CdO (space group No. 216), at 12 GPa by TPSSh => calculated band gap 0.43 eV [experiment: CdO (Fm-3m) at ambient pressure: optical gap 2.3 eV]